At the HSE06, on the structure from r2SCAN+U level, Mn2Ti3O8 (C2/m) shows an electronic contribution to the dielectric constant of 4.71.
According to HSEsol, ZnAlPS (R3m) has an electronic contribution to the dielectric constant of 6.24, a frequency of the lowest Γ-point optical mode of 90 cm⁻¹ and a max. Gamma-point phonon frequency (incl. LO/TO splitting) of 507 cm⁻¹.
According to DFT-r2SCAN, Ca3In2O6 (Pmc2_1) has an electronic contribution to the dielectric constant of 3.90, a frequency of the lowest Γ-point optical mode of 43 cm⁻¹ and a max. Gamma-point phonon frequency (incl. LO/TO splitting) of 621 cm⁻¹.
According to r2SCANh, TiSn2O6 (P42/mnm) has an electronic contribution to the dielectric constant of 4.58, a frequency of the lowest Γ-point optical mode of 114 cm⁻¹ and a max. Gamma-point phonon frequency (incl. LO/TO splitting) of 793 cm⁻¹.
At the DFT-r2SCAN level, ordered In1.5Ga0.5O3 (Ia-3) shows an electronic contribution to the dielectric constant of 4.28, a frequency of the lowest Γ-point optical mode of 109 cm⁻¹ and a max. Gamma-point phonon frequency (incl. LO/TO splitting) of 641 cm⁻¹.
According to r2SCANh, Ca3Al2O6 (I4/mmm) has an electronic contribution to the dielectric constant of 3.25, a frequency of the lowest Γ-point optical mode of 131 cm⁻¹ and a max. Gamma-point phonon frequency (incl. LO/TO splitting) of 837 cm⁻¹.
At the DFT-HSE06 level, KTiIO6 (P312) shows an electronic contribution to the dielectric constant of 3.13, a frequency of the lowest Γ-point optical mode of 102 cm⁻¹ and a max. Gamma-point phonon frequency (incl. LO/TO splitting) of 776 cm⁻¹.
At the DFT-HSE06 level, corundum-type Mg4Nb2O9 shows an electronic contribution to the dielectric constant of 3.63, a frequency of the lowest Γ-point optical mode of 89 cm⁻¹ and a max. Gamma-point phonon frequency (incl. LO/TO splitting) of 825 cm⁻¹.
At the PBE0 level, corundum-type In2O3 (R-3c) shows an electronic contribution to the dielectric constant of 4.14, a frequency of the lowest Γ-point optical mode of 128 cm⁻¹ and a max. Gamma-point phonon frequency (incl. LO/TO splitting) of 623 cm⁻¹. As measured, In2O3 (Ia-3) has an electronic permittivity of 4.5.
At the HSE06, on the structure from r2SCAN+U level, MgFeCr4O8 (F-43m) shows an electronic contribution to the dielectric constant of 4.41.
According to HSEsol, Pb2TeBr2 (P-3m1) has an electronic contribution to the dielectric constant of 7.28, a frequency of the lowest-lying optical mode of 41 cm⁻¹ and a maximum vibrational wavenumber of 137.3 cm⁻¹.
According to HSEsol, ordered ZnSiAs1.5P0.5 (C2) has an electronic contribution to the dielectric constant of 9.97, a frequency of the lowest Γ-point optical mode of 85 cm⁻¹ and a max. Gamma-point phonon frequency (incl. LO/TO splitting) of 491 cm⁻¹.
According to r2SCAN0, Mg2CdO3 (Immm) has an electronic contribution to the dielectric constant of 3.43, a frequency of the lowest Γ-point optical mode of 139 cm⁻¹ and a max. Gamma-point phonon frequency (incl. LO/TO splitting) of 675 cm⁻¹.
At the r2SCAN0 level, xenotime YPO4 (I4_1/amd) shows an electronic contribution to the dielectric constant of 2.91, a frequency of the lowest Γ-point optical mode of 122 cm⁻¹ and a max. Gamma-point phonon frequency (incl. LO/TO splitting) of 1229 cm⁻¹.
At the DFT-r2SCAN level, Mg3Si9B36C (R3m) shows an electronic contribution to the dielectric constant of 9.01, a frequency of the lowest Γ-point optical mode of 65 cm⁻¹, a max. Gamma-point phonon frequency (incl. LO/TO splitting) of 1092 cm⁻¹ and a mean polar phonon frequency of 88 cm⁻¹.
According to DFT-r2SCAN, MgGa2SiN4 (I-42m) has an electronic contribution to the dielectric constant of 4.77.
At the r2SCANh level, LiLa3Ti2O9 (P2_1/c) shows an electronic contribution to the dielectric constant of 4.79, a frequency of the lowest Γ-point optical mode of 56 cm⁻¹ and a max. Gamma-point phonon frequency (incl. LO/TO splitting) of 747 cm⁻¹.
According to DFT-r2SCAN, SrTaF7 (P2_1/m) has an electronic contribution to the dielectric constant of 2.39, a frequency of the lowest Γ-point optical mode of 45 cm⁻¹ and a max. Gamma-point phonon frequency (incl. LO/TO splitting) of 664 cm⁻¹.
According to r2SCANh, La3In5O12 (Pm) has an electronic contribution to the dielectric constant of 4.31, a frequency of the lowest Γ-point optical mode of 66 cm⁻¹ and a max. Gamma-point phonon frequency (incl. LO/TO splitting) of 651 cm⁻¹.
According to DFT-r2SCAN, Zr7O11N2 (P1) has an electronic contribution to the dielectric constant of 5.54, a frequency of the lowest-lying optical mode of 82 cm⁻¹, a max. Gamma-point phonon frequency (incl. LO/TO splitting) of 784 cm⁻¹, a refractive index for light polarised along the slowest principal axis of 2.37 and a largest principal Born effective charge of Zr of 6.99 e.
At the r2SCANh level, BaSc2(TeO3)4 (P-1) shows an electronic contribution to the dielectric constant of 3.51, a frequency of the lowest Γ-point optical mode of -19 cm⁻¹ and a max. Gamma-point phonon frequency (incl. LO/TO splitting) of 838 cm⁻¹.
At the r2SCANh level, Ag2MgSiS4 (Pc) shows an electronic contribution to the dielectric constant of 4.92, a frequency of the lowest Γ-point optical mode of 34 cm⁻¹ and a max. Gamma-point phonon frequency (incl. LO/TO splitting) of 550 cm⁻¹.
According to r2SCANh, RaSr3Ti4O12 (I4mm) has an electronic contribution to the dielectric constant of 5.08, a frequency of the lowest Γ-point optical mode of -79 cm⁻¹ and a max. Gamma-point phonon frequency (incl. LO/TO splitting) of 800 cm⁻¹.
At the r2SCANh level, 1:2 ordered perovskite Ba3CaNb2O9 shows an electronic contribution to the dielectric constant of 4.21, a frequency of the lowest Γ-point optical mode of 71 cm⁻¹ and a max. Gamma-point phonon frequency (incl. LO/TO splitting) of 835 cm⁻¹.
According to r2SCANh, CuZn2GaTe4 (I-42m) has an electronic contribution to the dielectric constant of 8.48, a frequency of the lowest Γ-point optical mode of 59 cm⁻¹ and a max. Gamma-point phonon frequency (incl. LO/TO splitting) of 218 cm⁻¹.
According to HSE06, on the structure from r2SCAN+U, Na5Fe3Sb2O10 (P1) has an electronic contribution to the dielectric constant of 3.67.
At the DFT-r2SCAN level, chalcopyrite ZnSiAs2 (I-42d) shows an electronic contribution to the dielectric constant of 10.98, a frequency of the lowest Γ-point optical mode of 81 cm⁻¹, a max. Gamma-point phonon frequency (incl. LO/TO splitting) of 408 cm⁻¹ and a mean polar phonon frequency of 246 cm⁻¹. Experiment gives it an electronic permittivity of 10.475 (along c).
At the HSEsol level, Ba3Ga2As4 (Pnma) shows an electronic contribution to the dielectric constant of 9.46, a frequency of the lowest Γ-point optical mode of 39 cm⁻¹ and a max. Gamma-point phonon frequency (incl. LO/TO splitting) of 257 cm⁻¹.
According to DFT-r2SCAN, rutile-type ZrO2 has an electronic contribution to the dielectric constant of 4.67, a frequency of the lowest Γ-point optical mode of 119 cm⁻¹, a max. Gamma-point phonon frequency (incl. LO/TO splitting) of 778 cm⁻¹ and a mean polar phonon frequency of 234 cm⁻¹. When ZrO2 (phase not stated) is measured, the electronic permittivity is 4.8 (refractive index squared).
At the r2SCANh level, α-BiTaO4 shows an electronic contribution to the dielectric constant of 5.05, a frequency of the lowest Γ-point optical mode of 30 cm⁻¹ and a max. Gamma-point phonon frequency (incl. LO/TO splitting) of 918 cm⁻¹.
At the HSE06, on the structure from r2SCAN level, Sr4V4O11 (C2) shows an electronic contribution to the dielectric constant of 4.47.
At the r2SCANh level, Zn2Zr3O8 (P6_3mc) shows an electronic contribution to the dielectric constant of 4.08, a frequency of the lowest Γ-point optical mode of 51 cm⁻¹ and a max. Gamma-point phonon frequency (incl. LO/TO splitting) of 701 cm⁻¹.